Simulation summary

* N2 adsorbate on dimerized Si0.5Ge0.5(100), 2×1 reconstruction, every dimer atom carrying exactly one Cl, non-dissociative adsorption, θ = 0.82 nm⁻²: HSE06-D3//r2SCAN+rVV10 (remark: not checked against measurements; one random arrangement of the alloy) E_slab+ads − E_slab − E_ads,free -0.11 eV
* production of GeH3⁻ plus GeH by dissociative attachment of a free electron to vapor-phase GeH(GeH3): ωB97M-V//ωB97X-D3(BJ) (remark: not checked against measurements) minimum energy thermochemically required for the reaction at 0 K 0.64 eV
* amorphous Al2O3 with 7.2 OH/nm², reaction Mo(CO)6 → Mo(CO)5* + CO at a full inhibitor layer of butyltrihydroxysilane (bound by Si(nBu)(OH)3 + OH* → SiC4H11O3* + H2O; 3.6 per nm²), less one molecule per cell,, cell footprint 1.11 nm², gas pressure set to 10 Pa: transition-state theory on ωB97M-V//r2SCAN+rVV10 (remark: not checked against measurements; one patch of a glass that a learned potential made; the slab has a lower form; with estimated vibrations) log10 of the rate constant from the adsorbed state in s⁻¹ at 250 °C -9.8
* TiO2 in the rutile structure with Ge occupying 1 of the Ti sites in 8 formula units, coherent (101) epitaxy on SnO2, film symmetry P1, in the basis of the undistorted rutile cell: PBEsol on r2SCAN+rVV10 geometries (remark: not checked against measurements) average a-axis dynamical effective charge of oxygen -2.54 e, average O Born charge Z* parallel to b -2.56 e, mean Born effective charge Z*_cc of O -3.41 e
* C–Ar pair (neutral atoms, isolated), different orbitals for different spins, lowest state found: scalar-relativistic CCSD(T) (remark: unlike r2SCAN's) number of excess majority-spin electrons at a distance of 0.1 Å 2
* gaseous SnMe2(NMe2)2: PBE0-D3(BJ) central-atom-to-ligand Sn-C distance 2.133 Å, central-atom-to-ligand Sn-N distance 2.043 Å, IAO atomic charge at the Sn center 1.34 e, Bader partial charge on the Sn centre 1.88 e
* the gas-phase reaction Cd(NEtMe)2 → CdH(NEtMe) + MeN=CHMe: ωB97M-V//PBE0-D3(BJ) (remark: not checked against measurements) 298 K reaction enthalpy 45.0 kJ/mol, reaction Gibbs free energy at 298 K and 1 bar -5 kJ/mol, reaction Gibbs free energy at 500 K and 1 bar -43 kJ/mol, reaction Gibbs free energy at 700 K and 1 bar -80 kJ/mol
* an isolated pair of neutral Be and O atoms, lowest electronic state found: scalar-relativistic r2SCAN HOMO energy at 0.05 Å -4.54 eV, HOMO energy at 0.07 Å -4.41 eV, HOMO energy at 0.1 Å -4.13 eV, HOMO energy at 0.125 Å -3.82 eV, HOMO energy at 0.15 Å -3.57 eV, HOMO energy at 0.2 Å -3.13 eV